L10-ordered MnGa, +1% uniaxial deformation along [110] / PBEsol (remark: not the ground state) / magnetization M: 0.0 μB/atom
MnFe2Pt2Pd5 (P4mm) / PBEsol / magnetization M: 1.2 μB/atom
Ni2MnFe (Pmmm) / PBEsol (remark: doubtful) / magnetization M: 1.1 μB/atom
ZnNi5 (Cmmm), +1.5% uniaxial deformation along [100] / r2SCAN / magnetization M: 0.4 μB/atom
Fe3Si (Fm-3m) / r2SCAN+SOC / magnetization M: 1.5 μB/atom [observed: saturation moment per atom = 1.2 μB (DO3, extrapolated to 0 K)]
Cu3GeO4 (I-42m) / PBEsol / magnetization M: 0.1 μB/atom
MnIr3O8 (R-3m), +2% uniaxial deformation along [11-20] / MS-B86bl / magnetization M: 0.2 μB/atom
TaMn4Mo5 (P4/mmm) / PBEsol / magnetization M: 0.4 μB/atom
Fe3Co5Pd2 (P3m1) / AM05 / magnetization M: 1.7 μB/atom
MnFe (Cmmm), biaxially strained by +1.2% in the (010) plane / r2SCAN (remark: doubtful: it relaxed to a cell whose proportions differ from the given one's by over 8%) / magnetization M: 3.2 μB/atom
RuCo2NiIrAl5 (Amm2) / PBEsol / magnetization M: 0.0 μB/atom
D019 Fe3Ga / TM / magnetization M: 1.7 μB/atom
TaRuCoAl (Pmmm) / PBEsol / magnetization M: 0.2 μB/atom
UPt (Cmcm), +2.4% biaxial strain in the (001) plane / TM (remark: doubtful: a label or description may not fit the structure that was computed) / magnetization M: 0.7 μB/atom [observed: unstrained UPt (CrB type, Cmcm): saturation moment per atom = 0.1 μB (approximate, magnetization)]
Cd4MnPd5 (P4/mmm), spins alternating (100) planes / r2SCAN / magnetization M: 0.0 μB/atom
ScTiFe2 (P4/mmm) / r2SCAN (remark: doubtful) / magnetization M: 0.6 μB/atom
VSn4Te10 (P-3m1), -3% uniaxial strain along [11-20] / HSE06+D3(BJ) / magnetization M: 0.1 μB/atom
VPt (Pm-3m), with the lattice vectors of TiPt / r2SCAN+rVV10 / magnetization M: 1.4 μB/atom
Cr3NbHf2N6 (P3m1), at a pressure of 7.5 GPa / r2SCAN / magnetization M: 0.6 μB/atom
BaCr2O5 (Pmmn), +3% uniaxial strain along [001] / HSE06 / magnetization M: 0.0 μB/atom
W2MnPtNi2 (P4mm) / vdW-DF-cx (remark: not the ground state) / magnetization M: 0.5 μB/atom
MnAl (P4/mmm) / r2SCAN / magnetization M: 1.3 μB/atom
AcRuCoO6 (P312), (10-10)-plane biaxial strain: -3%, cell clamped out of plane / PBEsol / magnetization M: 0.2 μB/atom
Co6CuAg (Pmm2) / LDA / magnetization M: 1.2 μB/atom
ordered Hf0.5Ti0.5F3 (Fm-3m) / WC / magnetization M: 0.2 μB/atom
CuVF6 (R-3), with the lattice vectors of CrVF6 / r2SCAN / magnetization M: 0.0 μB/atom
Fe2In3 (P-3m1), +2% biaxial strain in the (0001) plane / AM05 / magnetization M: 0.9 μB/atom
CoPt2Cu2 (P-3m1), +1.2% uniaxial deformation along [0001] / PBEsol / magnetization M: 0.4 μB/atom
Tl2CoSnTe4 (I-42m) / r2SCAN / magnetization M: 0.0 μB/atom
PtNiF2 (R-3m) / r2SCAN+rVV10 / magnetization M: 0.5 μB/atom
SrMn7O12 (Im-3) / LDA / magnetization M: 1.3 μB/atom
Al2Co7Ni (P3m1), at a pressure of 20 GPa / PBEsol / magnetization M: 0.8 μB/atom